DFT results

SrZn3Sb3 (space group R-3), neutral strontium vacancy, 28-atom supercell by r2SCAN -> density of states within about 0.4 eV of the Fermi energy 0.452 states/eV per atom
CaZn2Al2 (space group Cmme) by HISS -> density of states within about 0.4 eV of the Fermi energy 0.293 states/eV per atom
Sr3CaFe4O12 (space group Amm2), neutral oxygen vacancy (site 5 of 5), 40-atom supercell by PBEsol -> density of states within about 0.4 eV of the Fermi energy 0.321 states/eV per atom, spin polarisation in the vicinity of the Fermi level -41.20 %, total spin magnetic moment of the cell 26.46 μ_B, maximum local spin moment 2.723 μ_B
UOs2Si2 (space group C2/m), neutral silicon vacancy, 30-atom supercell by HSE06 -> density of states within about 0.4 eV of the Fermi energy 0.417 states/eV per atom, spin polarisation in the vicinity of the Fermi level 3.74 %, total spin magnetic moment of the cell 0.577 μ_B, maximum local spin moment 2.025 μ_B
La2AsBr2 (space group P-3m1) by vdW-DF2 -> density of states within about 0.4 eV of the Fermi energy 0.413 states/eV per atom
MnFeAs (space group P-62m), P substituting for As (next to 6 Fe and 3 Mn), 1 in 9 by r2SCAN -> density of states within about 0.4 eV of the Fermi energy 0.390 states/eV per atom, spin polarisation in the vicinity of the Fermi level 17.10 %, total spin magnetic moment of the cell 42.79 μ_B, maximum local spin moment 3.496 μ_B
Zr2WTi2C5 (space group R3m), aluminum-for-zirconium substitution (site 1 of 2), 1 out of 8 by HSE06 (remark: doubtful: the cell isn't fully relaxed) -> density of states within about 0.4 eV of the Fermi energy 0.157 states/eV per atom
Rb2CaAgF6 (space group P4/mmm) by LDA -> density of states within about 0.4 eV of the Fermi energy 0.221 states/eV per atom